1. ZrCuGa (P$\bar{6}$m2): PBEsol electronic DOS in a window of about ±0.2 eV centered on the Fermi energy 0.386 states/eV per atom, Voigt–Reuss–Hill shear modulus 81.59 GPa, aggregate Young's modulus Y (VRH) 203.6 GPa, elastic constant C$_{11}$ 248.6 GPa, elastic constant C$_{12}$ 94.59 GPa, elastic constant C$_{13}$ 87.29 GPa
2. Sc$_4$Pd$_2$AuIn (R$\bar{3}$m): SCAN+rVV10 electronic DOS in a window of about ±0.2 eV centered on the Fermi energy 0.613 states/eV per atom
3. Sr$_4$ZnIn$_3$ (P4/mmm), (110) surface, film thickness 11.1 Å: PBEsol (remark: doubtful) electronic DOS in a window of about ±0.2 eV centered on the Fermi energy 0.609 states/eV per atom
4. Zr$_3$VS$_8$ (R$\bar{3}$m), 2D slab, 1-layer slab: r²SCAN+rVV10 electronic DOS in a window of about ±0.2 eV centered on the Fermi energy 0.280 states/eV per atom, spin polarization near the Fermi level 99.12 %, largest atomic spin magnetic moment 1.156 Bohr magnetons
5. TiNiSi (P$\bar{6}$2m), (10$\bar{1}$0) surface, film thickness 15.7 Å: HSE06 electronic DOS in a window of about ±0.2 eV centered on the Fermi energy 0.358 states/eV per atom
6. Ti$_5$Co$_6$Cu (Immm), (001) surface, film thickness 12.1 Å: r2SCAN electronic DOS in a window of about ±0.2 eV centered on the Fermi energy 0.788 states/eV per atom
7. Co3Si (Cmcm), (010) surface, 7.3 Å film: PBEsol electronic DOS in a window of about ±0.2 eV centered on the Fermi energy 1.238 states/eV per atom, spin polarization near the Fermi level -49.64 %, largest atomic spin magnetic moment 1.799 Bohr magnetons
8. manganese (R$\bar{3}$m), (10$\bar{1}$1) surface, film thickness 10.6 Å: PBEsol (remark: doubtful) electronic DOS in a window of about ±0.2 eV centered on the Fermi energy 1.323 states/eV per atom, spin polarization near the Fermi level -3.52 %, largest atomic spin magnetic moment 1.911 Bohr magnetons
9. BaMg$_5$Pt$_2$ (Immm), (010) surface, film thickness 4.1 Å: r²SCAN+SOC (remark: doubtful) electronic DOS in a window of about ±0.2 eV centered on the Fermi energy 0.550 states/eV per atom
10. CrIr$_2$Zn (P4/mmm): vdW-DF-cx electronic DOS in a window of about ±0.2 eV centered on the Fermi energy 0.652 states/eV per atom, average electron speed at the Fermi level 5.055 10⁵ m/s
11. Zr3SiO (Cmcm), (100) surface, 5.2 Å film: PBEsol electronic DOS in a window of about ±0.2 eV centered on the Fermi energy 0.635 states/eV per atom
12. RhSn4 (Ccce), (110) surface, 5.5 Å film: r2SCAN electronic DOS in a window of about ±0.2 eV centered on the Fermi energy 0.443 states/eV per atom
13. Ba2SrZn, (110) film, about 8 Å thick, with La for the outermost Ba: PBEsol electronic DOS in a window of about ±0.2 eV centered on the Fermi energy 1.399 states/eV per atom
14. MgLa$_3$Al (Cmcm): TM electronic DOS in a window of about ±0.2 eV centered on the Fermi energy 1.000 states/eV per atom
15. Y$_3$ScIn$_4$ (P4/mmm), (110) surface, film thickness 12.9 Å: r²SCAN+rVV10 electronic DOS in a window of about ±0.2 eV centered on the Fermi energy 0.692 states/eV per atom
16. C40 NbSi2 (P6422), (11-20) surface, 6.4 Å film: r2SCAN (remark: doubtful) electronic DOS in a window of about ±0.2 eV centered on the Fermi energy 0.419 states/eV per atom
17. Fe$_3$Pt$_2$Pd, (101) slab, ~10 Å thick ({301} of the parent tetragonal lattice), outermost Pt replaced by Co: PBEsol electronic DOS in a window of about ±0.2 eV centered on the Fermi energy 0.863 states/eV per atom, spin polarization near the Fermi level -59.04 %, largest atomic spin magnetic moment 3.060 Bohr magnetons
18. Sc2IrPt (P4/mmm), (110) surface, 6.8 Å film: HISS (remark: doubtful) electronic DOS in a window of about ±0.2 eV centered on the Fermi energy 0.494 states/eV per atom
19. Mg$_3$Ir$_2$Cu (Cmmm), (100) surface, film thickness 6.4 Å: r2SCAN electronic DOS in a window of about ±0.2 eV centered on the Fermi energy 0.493 states/eV per atom
20. Ca$_2$Pd$_2$Ga (C2/c), (010) surface, film thickness 11.3 Å: r2SCAN electronic DOS in a window of about ±0.2 eV centered on the Fermi energy 0.466 states/eV per atom
21. TaCo2Ni, (100) film, about 9 Å thick, with Ir for the outermost Co: r2SCAN electronic DOS in a window of about ±0.2 eV centered on the Fermi energy 0.669 states/eV per atom, spin polarization near the Fermi level -22.94 %, largest atomic spin magnetic moment 1.676 Bohr magnetons
22. Pd$_4$Ag (Immm), (110) surface, film thickness 9.0 Å: HISS electronic DOS in a window of about ±0.2 eV centered on the Fermi energy 0.643 states/eV per atom
23. In$_3$Sn (Pm$\bar{3}$m): HISS (remark: doubtful) electronic DOS in a window of about ±0.2 eV centered on the Fermi energy 0.347 states/eV per atom, average electron speed at the Fermi level 13.29 10⁵ m/s
24. FeRhCo2 (I-4m2): r2SCAN electronic DOS in a window of about ±0.2 eV centered on the Fermi energy 0.704 states/eV per atom, average electron speed at the Fermi level 3.985 10⁵ m/s, spin polarization near the Fermi level -58.41 %, largest atomic spin magnetic moment 3.079 Bohr magnetons
25. NiSn (P6$_3$/mmc), (10$\bar{1}$0) surface, film thickness 13.6 Å: LDA electronic DOS in a window of about ±0.2 eV centered on the Fermi energy 0.565 states/eV per atom
26. VCo2Ga3 (P4/mmm), (110) surface, 7.9 Å film: LDA electronic DOS in a window of about ±0.2 eV centered on the Fermi energy 0.818 states/eV per atom
27. LaIrAl$_3$ (I4mm): MGGAC electronic DOS in a window of about ±0.2 eV centered on the Fermi energy 0.561 states/eV per atom
28. ZrSeTe (P2$_1$/m): rVV10 electronic DOS in a window of about ±0.2 eV centered on the Fermi energy 0.179 states/eV per atom
29. LaPdZn2Si (Imm2), (100) surface, 8.5 Å film: MGGAC electronic DOS in a window of about ±0.2 eV centered on the Fermi energy 0.427 states/eV per atom
30. LaYPS (R3m), (11$\bar{2}$0) surface, film thickness 6.1 Å: HSE06 electronic DOS in a window of about ±0.2 eV centered on the Fermi energy 0.316 states/eV per atom
31. L10 NbIr, (101) surface, film thickness 6.9 Å: HSE06 (remark: doubtful: the cells may differ in a second way, such as a distortion that only some of them made, so their differences needn't come from the stated change) electronic DOS in a window of about ±0.2 eV centered on the Fermi energy 0.676 states/eV per atom
32. Au4In2Sb (R-3m): LDA electronic DOS in a window of about ±0.2 eV centered on the Fermi energy 0.411 states/eV per atom